DFT results

When the (31-41) twin boundary in hexagonal close-packed rhenium is calculated with r2SCAN meta-GGA, the minimum Re-Re distance is 2.45 angstrom.